Computed values

Compound & Space group & Functional & Spin polarisation of the current, negative for the minority spin [%] & Lowest plasma frequency of any direction [eV] & Highest plasma frequency of any direction [eV] & Resistivity times mean free path [10⁻¹⁶ Ω m²] & Resistivity times mean free path, along the best axis [10⁻¹⁶ Ω m²] & Resistivity times mean free path, along the worst axis [10⁻¹⁶ Ω m²] \\
\hline
L21 Co$_{2}$CrAl & - & DFT-r2SCAN & 100 & 2.87 & 2.87 & 16.8 & 16.8 & 16.8 \\
L12 FeNi$_{3}$ & - & DFT-r2SCAN & 71 & 6.86 & 6.86 & 8.2 & 8.2 & 8.2 \\
Lu$_{2}$Ni$_{3}$Si & #194 & DFT-r2SCAN & 0.00 & 2.29 & 4.16 & 21.5 & 13.8 & 29.8 \\
MnIr$_{3}$Al$_{4}$ & #47 & DFT-r2SCAN & -6 & 3.30 & 5.14 & 16.5 & 11.3 & 26.9 \\
Ni3Si2 & Cmcm & DFT-r2SCAN & 0.00 & 1.72 & 2.45 & 29.6 & 24.8 & 42.6 \\
Zr2CoAl3 & R-3m & DFT-r2SCAN & 0.00 & 2.32 & 2.97 & 23.2 & 17.5 & 27.8 \\
Sc$_{2}$NiAg & #123 & DFT-r2SCAN & 0.00 & 5.39 & 5.46 & 9.2 & 9.2 & 9.2 \\
Gd$_{3}$Al$_{2}$ & #136 & DFT-r2SCAN & 47 & 1.62 & 2.27 & 40.0 & 30.5 & 47.5 \\
full-Heusler Co$_{2}$VGa & - & DFT-r2SCAN & 100 & 2.81 & 2.81 & 22.6 & 22.6 & 22.6 \\
Ho$_{2}$Rh$_{3}$Ga & #166 & DFT-r2SCAN & 0.00 & 3.26 & 4.90 & 16.8 & 11.5 & 21.8 \\
Rh$_{5}$Ga$_{2}$Al & #55 & DFT-r2SCAN & 0.00 & 2.08 & 3.31 & 18.2 & 13.5 & 28.8 \\
orthorhombic MnCoSi & #62 & DFT-r2SCAN & 89 & 2.78 & 3.12 & 29.3 & 26.8 & 35.8 \\
Gd$_{2}$LuNi$_{9}$ & #166 & DFT-r2SCAN & -10 & 2.47 & 3.09 & 16.5 & 15.2 & 19.7 \\
Co$_{2}$Ni$_{4}$Cu & #166 & DFT-r2SCAN & 41 & 5.54 & 7.51 & 5.9 & 4.7 & 12.9 \\
Mn3GaAl2 & Cmmm & DFT-r2SCAN & 0.00 & 2.86 & 5.06 & 17.1 & 10.3 & 27.6 \\
MnCo$_{5}$Al$_{6}$ & #123 & DFT-r2SCAN & -1 & 2.51 & 4.28 & 17.0 & 12.8 & 48.9 \\
Fe$_{2}$Al$_{3}$ & #139 & DFT-r2SCAN & 0.00 & 1.66 & 3.44 & 16.7 & 12.7 & 43.9 \\
UCr$_{2}$Al$_{20}$ & #227 & DFT-r2SCAN & -17 & 2.76 & 2.76 & 23.3 & 23.3 & 23.3 \\
ZrNiAl & #189 & DFT-r2SCAN & 0.00 & 1.13 & 4.66 & 24.6 & 9.4 & 128.2 \\
YIr$_{3}$ & #166 & DFT-r2SCAN & 0.00 & 2.97 & 3.39 & 14.7 & 13.3 & 15.5 \\
Fe$_{3}$Al$_{8}$ & #15 & DFT-r2SCAN & 0.00 & 1.18 & 1.66 & 57.4 & 45.7 & 79.8 \\
Tb$_{2}$HfAl$_{9}$ & #123 & DFT-r2SCAN & 0.00 & 4.85 & 5.21 & 19.0 & 17.5 & 22.8 \\
TiRh$_{2}$Cu & #123 & DFT-r2SCAN & 0.00 & 3.26 & 4.33 & 10.0 & 8.4 & 16.0 \\
FeCo$_{2}$ & #139 & DFT-r2SCAN & 65 & 7.01 & 7.30 & 7.4 & 6.8 & 9.0 \\
Mg$_{5}$MnRh$_{6}$ & #65 & DFT-r2SCAN & 0.00 & 4.14 & 4.26 & 14.1 & 13.6 & 14.6 \\
Co$_{2}$MnAl & #225 & DFT-r2SCAN & 52 & 2.24 & 2.24 & 26.3 & 26.3 & 26.3 \\
Hf$_{2}$NiAl$_{8}$ & #123 & DFT-r2SCAN & 0.00 & 3.30 & 5.23 & 14.9 & 12.7 & 22.7 \\
Rh5Ge2Si & Pbam & DFT-r2SCAN & 0.00 & 2.01 & 2.96 & 19.5 & 16.0 & 29.0 \\
Sc$_{3}$PtCu$_{2}$ & #164 & DFT-r2SCAN & 0.00 & 4.17 & 4.25 & 12.7 & 12.4 & 12.9 \\
Fe$_{3}$Co$_{4}$Ge$_{2}$ & #164 & DFT-r2SCAN & 89 & 5.11 & 5.79 & 11.8 & 10.8 & 14.5 \\
Rh5Al2Si & Pbam & DFT-r2SCAN & 0.00 & 2.15 & 3.46 & 23.4 & 15.0 & 33.8 \\
ScCuAl & #38 & DFT-r2SCAN & 0.00 & 2.41 & 3.17 & 18.0 & 14.7 & 23.8 \\